DFT results

Crystal & Space group & Case & Functional & Remark & Result \\
\hline
trigonal Ba$_3$HfSn$_2$O$_9$ & P$\bar{3}$m1, No. 164 & Sn-site vanadium, 1 in 6 & r2SCAN & - & M$_{tot}$ per cell 1 μB; largest atomic spin magnetic moment 0.906 μB \\
triclinic Na$_2$SVO$_4$F$_3$ & P$\bar{1}$, No. 2 & neutral vanadium vacancy (Vac$_\text{V}$) (site 1 of 2), 44-atom cell & PBEsol & - & M$_{tot}$ per cell 3 μB; largest atomic spin magnetic moment 0.885 μB \\
cubic NaMgIrH$_6$ & F$\bar{4}$3m, No. 216 & Mg-site Au (Au$_\text{Mg}$), 1 in 4 & r2SCAN+rVV10 & - & M$_{tot}$ per cell 1 μB; largest atomic spin magnetic moment 0.293 μB \\
orthorhombic Cs$_4$ClI$_3$ & Cmmm, No. 65 & Cs-site Ba (Ba$_\text{Cs}$) (next to 1 Cl and 5 I), 1 in 16 & PBEsol & doubtful & M$_{tot}$ per cell 0.495 μB; largest atomic spin magnetic moment 0.051 μB \\
tetragonal BaMnPF & P4/nmm, No. 129 & neutral F vacancy (V$_\text{F}$), 32-atom cell & HSEsol & - & M$_{tot}$ per cell 31.5 μB; largest atomic spin magnetic moment 3.564 μB \\
Sr2OTe & Cmcm & Sb substituting for Te, 1 in 8 & rev-vdW-DF2 & - & M$_{tot}$ per cell 0.996 μB; largest atomic spin magnetic moment 0.236 μB \\
triclinic BiBr & P$\bar{1}$, No. 2 & Bi-site Ge (Ge$_\text{Bi}$) (site 3 of 4), 1 in 16 & rVV10 & doubtful & M$_{tot}$ per cell 0.333 μB; largest atomic spin magnetic moment 0.075 μB \\
trigonal RbMgIrCl$_6$ & P312, No. 149 & neutral F at an interstitial site (F$_\text{i}$), 27-atom cell & AM05 & - & M$_{tot}$ per cell 0.994 μB; largest atomic spin magnetic moment 0.266 μB \\
InGa3TeSe3 & P1 & As substituting for Se (site 6 of 6), 1 in 12 & HSE06+D3(BJ) & doubtful & M$_{tot}$ per cell 0.500 μB; largest atomic spin magnetic moment 0.133 μB \\
Cs2Mn3Te4 & Ibam & Bi substituting for Te, 1 in 16 & MS-PBEl & not the ground state & M$_{tot}$ per cell 59 μB; largest atomic spin magnetic moment 4.432 μB \\
corundum-type Ga$_2$O$_3$ & - & O-site As (As$_\text{O}$), 1 in 24 & PBEsol & - & M$_{tot}$ per cell 1 μB; largest atomic spin magnetic moment 0.283 μB \\
WMoS$_2$Te$_2$ & - & S-site As (As$_\text{S}$) (next to 1 Mo and 2 W) in a sheet, 1 in 12 & PBEsol & - & M$_{tot}$ per cell 0.998 μB; largest atomic spin magnetic moment 0.154 μB \\
MnF2 & Pbcn & Co substituting for Mn, 1 in 8 & r2SCAN & - & M$_{tot}$ per cell 2 μB; largest atomic spin magnetic moment 4.388 μB \\
orthorhombic Cd$_3$ZnSeTe$_3$ & Pmm2, No. 25 & Cd-site Sb (Sb$_\text{Cd}$) (next to 1 Se and 3 Te), 1 in 12 & LDA & doubtful: the moment doesn't fit the electron count, so bands are partly filled on this k-mesh & M$_{tot}$ per cell 0.750 μB; largest atomic spin magnetic moment 0.385 μB \\
GaAl3As4 & P3m1 & neutral Ga-on-As antisite (site 7 of 8), 64-atom cell & WC & - & M$_{tot}$ per cell 0.081 μB; largest atomic spin magnetic moment 0.010 μB \\
orthorhombic OsCl$_4$ & Cmmm, No. 65 & Os-site Bi (Bi$_\text{Os}$), 1 in 6 & r2SCAN+D3(BJ) & - & M$_{tot}$ per cell 3 μB; largest atomic spin magnetic moment 1.334 μB \\
fergusonite YNbO$_4$ & - & O-site H (H$_\text{O}$) (4-fold site), 1 in 16 & r2SCAN & - & M$_{tot}$ per cell 1 μB; largest atomic spin magnetic moment 0.624 μB \\
Hf3RhCo2 & P4/mmm & Al substituting for Co, 1 in 8 & r2SCAN & doubtful & M$_{tot}$ per cell 9.255 μB; largest atomic spin magnetic moment 1.556 μB \\
trigonal W$_3$MoS$_7$Te & P3m1, No. 156 & S-site Cl (Cl$_\text{S}$) (site 2 of 7), 1 in 28 & LDA & doubtful & M$_{tot}$ per cell 0.008 μB; largest atomic spin magnetic moment 0.002 μB \\
tetragonal Al$_2$TeSe$_4$ & I4/m, No. 87 & neutral Al vacancy (V$_\text{Al}$), 28-atom cell & PBEsol & doubtful & M$_{tot}$ per cell 0.050 μB; largest atomic spin magnetic moment 0.003 μB \\
Hg3Zn5S5Se3 & P3m1 & Br substituting for Se (next to 4 Hg), 1 in 9 & PBEsol & doubtful: the moment doesn't fit the electron count, so bands are partly filled on this k-mesh & M$_{tot}$ per cell 0.526 μB; largest atomic spin magnetic moment 0.026 μB \\
CoAlCl$_6$ & - & neutral Cl vacancy (V$_\text{Cl}$) in a sheet, 32-atom cell & r2SCAN+rVV10 & doubtful: the run may have ended in a false, metastable or unconverged electronic or spin state & M$_{tot}$ per cell 13 μB; largest atomic spin magnetic moment 2.878 μB \\
rock-salt PbSe & - & Pb-site Pt (Pt$_\text{Pb}$), 6.25% Pt & PBEsol+SOC & doubtful & M$_{tot}$ per cell 0.464 μB; largest atomic spin magnetic moment 0.141 μB; maximum absolute site-resolved orbital moment m$_{orb}$ 0.082 μB \\
Cd2OS & P3m1 & N substituting for O, 11.1% N & HSE12 & doubtful & M$_{tot}$ per cell 1 μB \\